Calculated properties

crystal & case & method & remark & result \\
\hline
Si(100)-(2×1) with two H per dimer, one on each dimer atom & bis(ethylcyclopentadienyl)ruthenium adsorbed on a full inhibitor layer of butylphosphonic acid (bound by BuPO3H2 + H* → PC4H10O3* + H2; 5.1 per nm²), 1.18 nm² cell & r²SCAN+rVV10 & - & shortest distance from the molecule's Ru to an inhibitor's H 3.18 Å; height of the precursor's Ru above the undisturbed layer's top heavy atom 3.1 Å \\
bare (100) face of TiN & (2,4-dimethylpentadienyl)(ethylcyclopentadienyl)ruthenium adsorbed on a full inhibitor layer of acetic acid (bound by AcOH → C2H3O2* + ½ H2; 5.6 per nm²), 1.78 nm² cell & r²SCAN+rVV10 & its electronic state is in doubt & shortest distance from the molecule's Ru to an inhibitor's H 2.88 Å; height of the precursor's Ru above the undisturbed layer's top heavy atom 2.7 Å; net Bader charge of the adsorbed molecule 0.02 e \\
clean Ru(0001) & bis(cyclopentadienyl)ruthenium adsorbed on a full inhibitor layer of butanethiol (bound by BuSH → C4H9S* + ½ H2; 5.7 per nm²), 1.57 nm² cell & r²SCAN+rVV10 & - & shortest distance from the molecule's Ru to an inhibitor's H 3.05 Å; height of the precursor's Ru above the undisturbed layer's top heavy atom 3.0 Å; net Bader charge of the adsorbed molecule 0.02 e \\
amorphous Si3N4 film surface with NH2 and NH site densities of 4.3 and 4.3 nm⁻², respectively & bis(cyclopentadienyl)ruthenium adsorbed on a full inhibitor layer of acetic acid (bound by AcOH + NH2* → C2H3O2* + NH3; 4.3 per nm²), less one molecule per cell,, 1.16 nm² cell & r²SCAN+rVV10 & one patch of a glass that a learned potential made; the slab has a lower form & shortest distance from the molecule's Ru to an inhibitor's H 2.91 Å; height of the precursor's Ru above the undisturbed layer's top heavy atom 0.8 Å; net Bader charge of the adsorbed molecule 0.05 e \\
clean Cu(111) & bis(ethylcyclopentadienyl)ruthenium adsorbed on a full inhibitor layer of benzotriazole (bound by benzotriazole → C6H4N3* + ½ H2; 4.7 per nm²), less one molecule per cell,, 1.48 nm² cell & r²SCAN+rVV10 & - & shortest distance from the molecule's Ru to an inhibitor's H 3.04 Å; height of the precursor's Ru above the undisturbed layer's top heavy atom 2.7 Å; net Bader charge of the adsorbed molecule 0.01 e \\